Computed values

Cu₂NiAg (space group F-43m, No. 216) by PET-OMat-S (machine-learned potential) (remark: doubtful: the cell is unstable against strain in DFT) -> elastic constant C11 131.4 GPa, elastic constant C12 142.2 GPa, elastic constant C44 76.62 GPa
Pd (space group Fm-3m) by DFT (PBE) -> elastic constant C11 247.2 GPa, elastic constant C12 106.2 GPa, elastic constant C13 154.3 GPa, elastic constant C33 194.8 GPa; vs lab value: C11 222.13 GPa (single crystal, 293 K, ultrasonic), C12 176 GPa (cubic, single crystal, 298 K, adiabatic)
LiAuGa₂ (space group Fm-3m, No. 225), same cell size and shape as LiIrGa₂ by SevenNet-0 (machine-learned potential) -> elastic constant C11 140.8 GPa, elastic constant C12 156.2 GPa, elastic constant C44 39.35 GPa
KBiO₂ (space group P4mm, No. 99) by SevenNet-l3i5+D3(BJ) (machine-learned potential) (remark: doubtful: it relaxed to a cell whose proportions differ from the given one's by over 8%) -> elastic constant C11 37.00 GPa, elastic constant C12 86.26 GPa, elastic constant C13 19.51 GPa, elastic constant C33 26.76 GPa, elastic constant C44 22.44 GPa
B2 NbRu (space group Pm-3m) by r2SCAN meta-GGA (remark: doubtful: the cell is unstable against strain in DFT) -> elastic constant C11 125.8 GPa, elastic constant C12 311.8 GPa, elastic constant C44 70.20 GPa
ZnSnO2 (space group P4mm) by DFT-LDA -> elastic constant C11 104.0 GPa, elastic constant C12 95.35 GPa, elastic constant C13 9.36 GPa, elastic constant C33 20.46 GPa, elastic constant C44 -7.71 GPa
B2NP (space group P-6m2), on the lattice of B2NAs by rev-vdW-DF2 (remark: doubtful) -> elastic constant C11 149.2 GPa, elastic constant C12 272.8 GPa, elastic constant C13 -10.69 GPa, elastic constant C33 28.81 GPa, elastic constant C44 20.12 GPa
CoAg (space group Pm-3m) by SevenNet-l3i5 (machine-learned potential) -> elastic constant C11 114.1 GPa, elastic constant C12 160.3 GPa, elastic constant C44 112.0 GPa
Au₆InSn (space group P4/mmm, No. 123) by MACE-MPA-0 (machine-learned potential) -> elastic constant C11 111.8 GPa, elastic constant C12 96.35 GPa, elastic constant C13 96.45 GPa, elastic constant C33 111.3 GPa, elastic constant C44 -0.95 GPa
AgSbO₃ (space group R-3, No. 148), same cell size and shape as NaSbO₃ by DFT (PBEsol) -> elastic constant C11 227.4 GPa, elastic constant C12 142.4 GPa, elastic constant C13 98.06 GPa, elastic constant C33 112.4 GPa, elastic constant C44 -4.69 GPa
LaLuO3 (space group P3m1) by DFT (PBE) (remark: doubtful: the cell is unstable against strain in DFT) -> elastic constant C11 205.4 GPa, elastic constant C12 141.2 GPa, elastic constant C13 77.29 GPa, elastic constant C33 141.7 GPa, elastic constant C44 62.29 GPa
ordered Si₀.₅Sn₀.₅O₂ (space group P-4m2, No. 115) by DFT (PBEsol) (remark: doubtful: the cell is unstable against strain in DFT) -> elastic constant C11 194.2 GPa, elastic constant C12 296.0 GPa, elastic constant C13 94.12 GPa, elastic constant C33 55.78 GPa, elastic constant C44 -16.89 GPa
Fe₄C (space group Pm-3m, No. 221) by r2SCAN meta-GGA (remark: doubtful) -> elastic constant C11 214.8 GPa, elastic constant C12 184.8 GPa, elastic constant C44 -72.57 GPa
SnO₂ (space group P4₂/nmc, No. 137) by DFT (PBE) (remark: doubtful: the cell is unstable against strain in DFT) -> elastic constant C11 235.6 GPa, elastic constant C12 232.5 GPa, elastic constant C13 63.39 GPa, elastic constant C33 165.8 GPa, elastic constant C44 -24.28 GPa
KErH2 (space group P-3m1) by MACE-MPA-0 (machine-learned potential) -> elastic constant C11 77.58 GPa, elastic constant C12 21.48 GPa, elastic constant C13 -0.55 GPa, elastic constant C33 33.21 GPa, elastic constant C44 -2.61 GPa
NaZn₄Bi₂ (space group R-3m, No. 166) by MACE-MPA-0 (machine-learned potential) -> elastic constant C11 21.55 GPa, elastic constant C12 32.78 GPa, elastic constant C13 13.08 GPa, elastic constant C33 26.57 GPa, elastic constant C44 -6.91 GPa
InZnAs (space group F-43m, No. 216), same cell size and shape as LiZnAs by SevenNet-l3i5 (machine-learned potential) -> elastic constant C11 142.0 GPa, elastic constant C12 183.8 GPa, elastic constant C44 -37.97 GPa
Li3La (space group P4/mmm) by DFT (PBE) (remark: doubtful: the cell is unstable against strain in DFT) -> elastic constant C11 4.47 GPa, elastic constant C12 28.00 GPa, elastic constant C13 10.78 GPa, elastic constant C33 27.31 GPa, elastic constant C44 2.46 GPa
La₂Y₂Sc₂O₉ (space group P3m1, No. 156) by MACE-MPA-0 (machine-learned potential) (remark: doubtful: the cell is unstable against strain in DFT) -> elastic constant C11 138.0 GPa, elastic constant C12 185.5 GPa, elastic constant C13 91.66 GPa, elastic constant C33 156.1 GPa, elastic constant C44 43.10 GPa
Nb (space group Fm-3m) by AM05 (remark: doubtful: the cell is unstable against strain in DFT) -> elastic constant C11 -22.62 GPa, elastic constant C12 279.2 GPa, elastic constant C44 -58.44 GPa
ordered NaTa₀.₅Nb₀.₅O₃ (space group R-3, No. 148) by SevenNet-0 (machine-learned potential) -> elastic constant C11 230.9 GPa, elastic constant C12 79.43 GPa, elastic constant C13 83.77 GPa, elastic constant C33 222.9 GPa, elastic constant C44 -7.59 GPa
B2 AuLi by PET-OMat-S (machine-learned potential) -> elastic constant C11 29.85 GPa, elastic constant C12 64.40 GPa, elastic constant C44 37.38 GPa
CoPd (space group Pm-3m, No. 221), same cell size and shape as CoFe by MACE-MPA-0 (machine-learned potential) -> elastic constant C11 281.4 GPa, elastic constant C12 341.4 GPa, elastic constant C44 204.5 GPa
NaLiTa2S6 (space group R3) by DFT (PBE) (remark: doubtful: the cell is unstable against strain in DFT) -> elastic constant C11 85.70 GPa, elastic constant C12 42.30 GPa, elastic constant C13 32.16 GPa, elastic constant C33 77.22 GPa, elastic constant C44 -0.41 GPa